DFT results

[GGA-PBE] D022 Al₃Ta (space group I4/mmm), (100) slab, 3.9 Å film: specific surface energy = 2.00 J/m²
[MEAM (force field)] B19 TiPt (space group Pmma), (100) surface, 6.9 Å film: specific surface energy = 2.52 J/m²
[GGA-PBE] CSi3 (space group Fmm2), (100) surface, 8.5 Å film: specific surface energy = 1.16 J/m²
[GGA-PBE] BiYbSb (space group Amm2), (100) slab, 11.4 Å film: specific surface energy = 0.52 J/m²
[PET-OMat-S (machine-learned potential)] Fe2As (space group P4/nmm), (001) surface, 5.8 Å film: specific surface energy = 0.75 J/m²
[PBE+D3] AlAs, (110) slab, 18.2 Å film (remark: doubtful: it includes the strain energy of another functional's geometry): specific surface energy = 0.90 J/m²
[PET-OMAD-S+D3(BJ) (machine-learned potential)] ZnSiN2 (space group R3m), (11-20) surface, 9.2 Å film: specific surface energy = 1.59 J/m²
[LDA] NiPdSi₂ (space group Pmn2₁), (010) slab, 16.0 Å film: specific surface energy = 2.07 J/m²
[LDA] SnSi₂CGe₂ (space group Imm2), (100) slab, 7.2 Å film: specific surface energy = 1.00 J/m²
[GGA-PBEsol] layered hexagonal AlN, (0001) slab, 10.5 Å film: specific surface energy = 1.02 J/m²
[PBE+D3] rock-salt InN, (110) slab, 11.5 Å film (remark: doubtful: it includes the strain energy of another functional's geometry): specific surface energy = 1.84 J/m²
[GGA-PBE] CuBaSbF (space group P4/nmm), (100) slab, 6.8 Å film: specific surface energy = 0.53 J/m²